Computed values

HSE06 on r²SCAN geometries run on amorphous In-Zn-O with In:Zn = 1:2, O atom (bonded to 4 In; 2.75 Å from the defect) at interstitial H (charge -1; as a hydroxyl; nearest metals Zn at 2.3 Å, Zn at 2.5 Å, In at 2.6 Å, In at 2.6 Å and In at 2.8 Å) (remark: such values missed their lab check; a learned potential made the glass; it may ionize in a larger cell; metals trap two of the electrons, and in HSE06 such forms are almost never as stable as charge +1; includes a lasting rearrangement of the glass; the sign means little, as η is near 1) finished: quadrupole coupling C_Q of ¹⁷O = -1.27 MHz
r2SCAN run on amorphous In-Ga-Zn oxide (In:Ga:Zn = 3:1:1), O atom (bonded to 1 In and 2 Ga at 1.82 to 2.30 Å), defect-free, quenched sample 6 (remark: such values missed their lab check; a learned potential made the glass) finished: quadrupole coupling C_Q of ¹⁷O = 5.22 MHz, field-gradient asymmetry η = 0.65
LAK on r²SCAN geometries run on amorphous In-Ga-Zn oxide (In:Ga:Zn = 1:1:4), O atom (neighbours Ga at 1.85 Å (which has 4 O), Zn at 1.94 Å (4 O), In at 2.13 Å (3 O); 2.68 Å from the defect) at an O vacancy holding one H (charge -1; as H on metal; the missing O was bonded to 1 In and 2 Zn; nearest metals Zn at 1.6 Å, Zn at 1.8 Å, In at 1.8 Å, Zn at 2.8 Å and In at 2.9 Å) (remark: such values missed their lab check; a learned potential made the glass; metals trap two of the electrons, and in HSE06 such forms are almost never as stable as charge +1) finished: quadrupole coupling C_Q of ¹⁷O = 4.31 MHz, field-gradient asymmetry η = 0.87
HSE06 on r²SCAN geometries run on amorphous Ga-Zn-O with Ga:Zn = 2:1, O atom (bonded to 2 Ga and 1 Zn at 1.83 to 2.12 Å), sample 6, generated by quenching, no defect introduced (remark: such values missed their lab check; a learned potential made the glass) finished: quadrupole coupling C_Q of ¹⁷O = 4.20 MHz
r2SCAN run on amorphous Ga-Zn oxide (Ga:Zn = 1:1), O atom (bonded to 2 Ga and 1 Zn at 1.82 to 1.97 Å), defect-free, quenched sample 6 (remark: such values missed their lab check; a learned potential made the glass) finished: quadrupole coupling C_Q of ¹⁷O = 4.53 MHz, field-gradient asymmetry η = 0.74
LAK on r²SCAN geometries run on amorphous In-Ga-O with In:Ga = 2:1, O atom (bonded to 4 In; to 3 In without the defect; 3.23 Å from the defect) at an O vacancy with one H 4.1 Å away (charge -1; as H on metal; the missing O was bonded to 1 In and 2 Ga; the metals nearest to the vacant site are In at 1.6 Å, In at 1.6 Å, In at 2.9 Å, In at 3.2 Å and Ga at 3.5 Å) (remark: such values missed their lab check; a learned potential made the glass; metals trap two of the electrons, and in HSE06 such forms are almost never as stable as charge +1) finished: quadrupole coupling C_Q of ¹⁷O = 3.08 MHz
HSE06 on r²SCAN geometries run on amorphous oxide with a metal composition of In:Ga:Zn = 1:1:2, O atom (bonded to 1 In and 2 Zn; to 2 In and 2 Zn without the defect; 3.50 Å from the defect) at an O vacancy (charge +2; the missing O was bonded to 1 Ga and 3 Zn; nearest metals Zn at 2.1 Å, Zn at 2.3 Å, Ga at 2.9 Å, Zn at 2.9 Å and Zn at 3.4 Å) (remark: such values missed their lab check; a learned potential made the glass) finished: quadrupole coupling C_Q of ¹⁷O = 2.99 MHz
r2SCAN run on amorphous In-Ga-O with In:Ga = 1:2, O atom (bonded to 2 In and 1 Ga; 3.34 Å from the defect) at an O vacancy (charge 0; the missing O was bonded to 3 Ga; nearest metals Ga at 1.5 Å, Ga at 1.6 Å, Ga at 2.6 Å, In at 3.1 Å and Ga at 3.4 Å) (remark: such values missed their lab check; a learned potential made the glass) finished: quadrupole coupling C_Q of ¹⁷O = 4.96 MHz, field-gradient asymmetry η = 0.46
r2SCAN run on amorphous oxide with a metal composition of In:Ga:Zn = 10:1:1, O atom (of a hydroxyl; neighbours In at 2.10 Å (which has 6 O), In at 2.26 Å (6 O), In at 2.32 Å (5 O); H at 0.975 Å; 0.98 Å from the defect) at two interstitial H from a split H2 (charge 0; as one H on metal and a hydroxyl; the metals nearest to either H are In at 1.9 Å, In at 2.0 Å, In at 2.5 Å, In at 2.6 Å and In at 2.7 Å) (remark: such values missed their lab check; a learned potential made the glass) finished: quadrupole coupling C_Q of ¹⁷O = -5.47 MHz, field-gradient asymmetry η = 0.12
HSE06 on r²SCAN geometries run on amorphous In-Ga-Zn oxide (In:Ga:Zn = 1:2:1), O atom (bonded to 2 Ga and 2 Zn; 2.80 Å from the defect) at an O vacancy holding two H (charge 0; as two H on metals; the missing O was bonded to 2 Ga and 1 Zn; nearest metals Ga at 1.7 Å, Zn at 2.6 Å, Ga at 2.6 Å, Ga at 3.1 Å and Ga at 3.1 Å) (remark: such values missed their lab check; a learned potential made the glass; includes a lasting rearrangement of the glass) finished: quadrupole coupling C_Q of ¹⁷O = 1.22 MHz
LAK on r²SCAN geometries run on amorphous oxide with a metal composition of In:Ga:Zn = 3:2:1, O atom (bonded to 4 In; 3.08 Å from the defect) at an O vacancy (charge 0; the missing O was bonded to 3 In and 1 Ga; nearest metals In at 1.9 Å, In at 2.1 Å, In at 2.4 Å, Ga at 2.4 Å and Ga at 3.7 Å) (remark: such values missed their lab check; a learned potential made the glass; it may ionize in a larger cell) finished: quadrupole coupling C_Q of ¹⁷O = -1.64 MHz
LAK on r²SCAN geometries run on amorphous In-Zn oxide (In:Zn = 1:5), O atom (bonded to 1 In and 3 Zn; 2.91 Å from the defect) at an O vacancy (charge +2; the missing O was bonded to 1 In and 3 Zn; nearest metals Zn at 2.0 Å, Zn at 2.2 Å, Zn at 2.5 Å, In at 2.6 Å and In at 3.3 Å) (remark: such values missed their lab check; a learned potential made the glass) finished: quadrupole coupling C_Q of ¹⁷O = 2.43 MHz
HSE06 on r²SCAN geometries run on amorphous In-Zn oxide (In:Zn = 1:3), O atom (of a hydroxyl; neighbours Zn at 2.00 Å (which has 4 O), Zn at 2.01 Å (4 O), In at 2.24 Å (3 O); H at 1.006 Å; 1.01 Å from the defect) at interstitial H (charge -1; as a hydroxyl; nearest metals Zn at 2.3 Å, Zn at 2.4 Å, Zn at 2.4 Å, In at 2.7 Å and Zn at 2.8 Å) (remark: such values missed their lab check; a learned potential made the glass; it may ionize in a larger cell; metals trap two of the electrons, and in HSE06 such forms are almost never as stable as charge +1; includes a lasting rearrangement of the glass) finished: quadrupole coupling C_Q of ¹⁷O = -3.67 MHz, field-gradient asymmetry η = 0.62
r2SCAN run on amorphous Ga-Zn oxide (Ga:Zn = 1:5), O atom (bonded to 4 Zn; 3.73 Å from the defect) at an O vacancy holding one H (charge +1; as H on metal; the missing O was bonded to 2 Ga and 1 Zn; nearest metals Ga at 1.9 Å, Ga at 2.0 Å, Zn at 2.6 Å, Zn at 3.0 Å and Zn at 3.4 Å) (remark: such values missed their lab check; a learned potential made the glass; the sign means little, as η is near 1) finished: quadrupole coupling C_Q of ¹⁷O = 2.60 MHz, field-gradient asymmetry η = 0.93
HSE06 on r²SCAN geometries run on amorphous form of InGaZnO4, O atom (bonded to 2 In, 1 Ga and 1 Zn; 2.61 Å from the defect) at an O vacancy with one H 3.5 Å away (charge -1; as H on metal; the missing O was bonded to 3 In and 1 Ga; the metals nearest to the vacant site are In at 1.6 Å, In at 1.8 Å, In at 2.2 Å, Zn at 3.5 Å and Ga at 3.6 Å) (remark: such values missed their lab check; a learned potential made the glass; metals trap two of the electrons, and in HSE06 such forms are almost never as stable as charge +1) finished: quadrupole coupling C_Q of ¹⁷O = -1.09 MHz
r2SCAN run on amorphous In-Ga-O with In:Ga = 1:5, O atom (bonded to 2 In and 1 Ga at 1.82 to 2.20 Å), sample 7, generated by quenching, no defect introduced (remark: such values missed their lab check; a learned potential made the glass) finished: quadrupole coupling C_Q of ¹⁷O = -3.37 MHz, field-gradient asymmetry η = 0.35
r2SCAN run on amorphous oxide with a metal composition of In:Ga:Zn = 2:1:3, O atom (bonded to 2 In and 2 Zn; 3.16 Å from the defect) at an O vacancy holding one H (charge +1; as H on metal; the missing O was bonded to 3 In and 1 Zn; nearest metals In at 2.0 Å, Zn at 2.3 Å, In at 2.4 Å, In at 2.5 Å and Zn at 2.8 Å) (remark: such values missed their lab check; a learned potential made the glass) finished: quadrupole coupling C_Q of ¹⁷O = -2.13 MHz, field-gradient asymmetry η = 0.24
r2SCAN run on amorphous oxide with a metal composition of In:Ga:Zn = 1:4:1, O atom (bonded to 1 In and 2 Ga; 2.78 Å from the defect) at an O vacancy holding two H (charge +2; as one H on metal and a hydroxyl; the missing O was bonded to 1 In, 1 Ga and 2 Zn; nearest metals Zn at 1.9 Å, Zn at 2.0 Å, Ga at 2.2 Å, In at 2.4 Å and Ga at 3.5 Å) (remark: such values missed their lab check; a learned potential made the glass; the structure isn't a minimum in HSE06) finished: quadrupole coupling C_Q of ¹⁷O = 5.73 MHz, field-gradient asymmetry η = 0.21
r2SCAN run on amorphous In-Zn oxide (In:Zn = 1:1), O atom (bonded to 4 In; 3.18 Å from the defect) at interstitial H (charge -1; as H on metal; nearest metals In at 1.8 Å, In at 2.7 Å, Zn at 2.9 Å, In at 2.9 Å and Zn at 3.5 Å) (remark: such values missed their lab check; a learned potential made the glass; the structure isn't a minimum in HSE06; usually not the lowest form at this charge) finished: quadrupole coupling C_Q of ¹⁷O = 2.13 MHz, field-gradient asymmetry η = 0.18
r2SCAN run on amorphous Ga-Zn-O with Ga:Zn = 5:1, O atom (neighbours Ga at 1.83 Å (which has 4 O), Ga at 1.88 Å (4 O), Ga at 1.90 Å (4 O); 3.55 Å from the defect) at an O vacancy with one H 3.9 Å away (charge +1; as H on metal; the missing O was bonded to 3 Ga; the metals nearest to the vacant site are Ga at 1.8 Å, Ga at 2.1 Å, Ga at 2.4 Å, Ga at 2.9 Å and Ga at 3.2 Å) (remark: such values missed their lab check; a learned potential made the glass) finished: quadrupole coupling C_Q of ¹⁷O = 5.57 MHz, field-gradient asymmetry η = 0.02
LAK on r²SCAN geometries run on amorphous oxide with a metal composition of In:Ga:Zn = 1:3:2, O atom (bonded to 3 In and 1 Zn; 3.64 Å from the defect) at interstitial H (charge -1; as a hydroxyl; nearest metals Ga at 2.5 Å, Zn at 2.5 Å, Zn at 2.6 Å, Ga at 2.7 Å and In at 2.9 Å) (remark: such values missed their lab check; a learned potential made the glass; metals trap two of the electrons, and in HSE06 such forms are almost never as stable as charge +1; includes a lasting rearrangement of the glass) finished: quadrupole coupling C_Q of ¹⁷O = -1.58 MHz
HSE06 on r²SCAN geometries run on amorphous In-Zn oxide (In:Zn = 2:1), O atom (bonded to 3 In and 1 Zn; 3.88 Å from the defect) at interstitial H (charge +1; as a hydroxyl; nearest metals Zn at 2.3 Å, In at 2.6 Å, In at 2.7 Å, In at 2.7 Å and In at 2.8 Å) (remark: such values missed their lab check; a learned potential made the glass; the structure isn't a minimum in HSE06) finished: quadrupole coupling C_Q of ¹⁷O = -2.57 MHz
HSE06 on r²SCAN geometries run on amorphous In-Zn-O with In:Zn = 5:1, O atom (bonded to 3 In and 1 Zn; 3.77 Å from the defect) at an O vacancy (charge +2; the missing O was bonded to 1 In and 2 Zn; nearest metals Zn at 2.0 Å, Zn at 2.1 Å, In at 2.3 Å, Zn at 3.2 Å and In at 3.6 Å) (remark: such values missed their lab check; a learned potential made the glass) finished: quadrupole coupling C_Q of ¹⁷O = -1.06 MHz
r2SCAN run on amorphous In-Ga-O with In:Ga = 3:1, O atom (bonded to 3 In; to 4 In without the defect; 2.72 Å from the defect) at interstitial H (charge -1; as a hydroxyl; nearest metals Ga at 2.4 Å, In at 2.4 Å, In at 2.5 Å, In at 2.7 Å and In at 3.5 Å) (remark: such values missed their lab check; a learned potential made the glass; metals trap two of the electrons, and in HSE06 such forms are almost never as stable as charge +1; includes a lasting rearrangement of the glass) finished: quadrupole coupling C_Q of ¹⁷O = 5.74 MHz, field-gradient asymmetry η = 0.36
r2SCAN run on amorphous In-Ga oxide (In:Ga = 1:1), O atom (bonded to 2 In and 2 Ga; 3.45 Å from the defect) at interstitial H (charge -1; as H on metal; nearest metals In at 1.8 Å, Ga at 2.9 Å, Ga at 3.0 Å, Ga at 3.2 Å and Ga at 3.3 Å) (remark: such values missed their lab check; a learned potential made the glass; usually not the lowest form at this charge) finished: quadrupole coupling C_Q of ¹⁷O = -3.57 MHz, field-gradient asymmetry η = 0.56
HSE06 on r²SCAN geometries run on amorphous oxide with a metal composition of In:Ga:Zn = 4:1:1, O atom (bonded to 3 In and 1 Zn at 2.01 to 2.20 Å), sample 5, generated by quenching, no defect introduced (remark: such values missed their lab check; a learned potential made the glass; the sign means little, as η is near 1) finished: quadrupole coupling C_Q of ¹⁷O = -1.80 MHz
LAK on r²SCAN geometries run on amorphous In-Ga-Zn oxide (In:Ga:Zn = 2:3:1), O atom (bonded to 4 In; 2.95 Å from the defect) at interstitial H (charge -1; as H on metal; nearest metals In at 1.9 Å, In at 1.9 Å, In at 2.8 Å, Ga at 3.0 Å and Ga at 3.1 Å) (remark: such values missed their lab check; a learned potential made the glass; usually not the lowest form at this charge; includes a lasting rearrangement of the glass) finished: quadrupole coupling C_Q of ¹⁷O = 3.99 MHz
HSE06 on r²SCAN geometries run on amorphous In-Ga-Zn oxide (In:Ga:Zn = 2:1:1), O atom (bonded to 4 In at 2.14 to 2.21 Å), defect-free, quenched sample 8 (remark: such values missed their lab check; a learned potential made the glass) finished: quadrupole coupling C_Q of ¹⁷O = 1.33 MHz
LAK on r²SCAN geometries run on amorphous oxide with a metal composition of In:Ga:Zn = 1:3:6, O atom (bonded to 4 Zn; 3.40 Å from the defect) at interstitial H (charge +1; as a hydroxyl; nearest metals Zn at 2.5 Å, Zn at 2.5 Å, Zn at 2.6 Å, Ga at 3.1 Å and In at 3.6 Å) (remark: such values missed their lab check; a learned potential made the glass; includes a lasting rearrangement of the glass) finished: quadrupole coupling C_Q of ¹⁷O = 1.80 MHz
r2SCAN run on amorphous Ga-Zn-O with Ga:Zn = 1:2, O atom (bonded to 2 Ga and 2 Zn; 3.53 Å from the defect) at an O vacancy holding one H (charge -1; as H on metal; the missing O was bonded to 1 Ga and 3 Zn; nearest metals Zn at 1.3 Å, Ga at 1.7 Å, Zn at 2.0 Å, Zn at 2.1 Å and Zn at 3.2 Å) (remark: such values missed their lab check; a learned potential made the glass; it may ionize in a larger cell; metals trap two of the electrons, and in HSE06 such forms are almost never as stable as charge +1) finished: quadrupole coupling C_Q of ¹⁷O = 4.23 MHz, field-gradient asymmetry η = 0.09
r2SCAN run on amorphous Ga2O3, O atom (bonded to 2 Ga; to 3 Ga without the defect; 2.88 Å from the defect) at an O vacancy holding one H (charge -1; as H on metal; the missing O was bonded to 3 Ga; nearest metals Ga at 1.5 Å, Ga at 1.8 Å, Ga at 2.2 Å, Ga at 3.3 Å and Ga at 3.4 Å) (remark: such values missed their lab check; a learned potential made the glass; metals trap two of the electrons) finished: quadrupole coupling C_Q of ¹⁷O = 5.76 MHz, field-gradient asymmetry η = 0.59